Cd3 Tm1 (Cmcm) by DFT (r2SCAN) -> partial density of thulium d states at the Fermi energy 1.15 per eV per Tm atom